First-principles data

[PBEsol] PbSn in P4/mmm, tetragonal: net magnetization = 0.0 μ_B/atom
[r2SCAN+rVV10] Li₂MgI₄ in I4̄2m, tetragonal: net magnetization = 0.0 μ_B/atom
[r²SCAN] lead formate in Fmm2, orthorhombic: net magnetization = 0.0 μ_B/atom
[r2SCANh] InAlSiO₄ in Pna2₁, orthorhombic: net magnetization = 0.0 μ_B/atom